Calculated properties

1. hydrogenated amorphous carbon with 36 atomic percent hydrogen (simulated as C96H54), one CH4 molecule, TS at the bottleneck of a single cell, center 1.8 Å from the nearest atom of the guest-free glass, closest contact d(H···H) = 1.66 Å: r²SCAN+rVV10 (remark: the glass is a bond-switching model; a lower path may be missing) harmonic wavenumber ν̃ of the 13th highest guest mode in a rigid glass matrix 360 cm^-1, harmonic wavenumber ν̃ of the 14th highest guest mode in a rigid glass matrix 240 cm^-1
2. densified amorphous SiO2, one Ar atom, at one cell's bottleneck, in a ring of 10 Si and 10 O atoms, centred 1.99 Å from the nearest atom of the undisturbed glass, closest contact Ar to O 2.53 Å, at the transition state: r²SCAN+rVV10 (remark: the glass is a bond-switching model) maximum guest harmonic frequency in the frozen-host approximation 300 cm^-1, 2nd highest harmonic vibrational wavenumber of the guest in the rigid glass 170 cm^-1